- AlSb (No. 216), Sc_Al at the (111) intrinsic stacking fault, charge 0, relative to its site in the bulk: PBEsol on rescaled r2SCAN geometries (VASP) (remark: not checked against measurements) segregation energy in a hexagonally stacked layer 0.5 Å from the fault centre towards the cation face -0.070 eV, segregation energy E<sub>seg</sub> (negative if favourable) in locally hexagonal stacking, 3.1 Å from the fault centre on the anion-face side -0.041 eV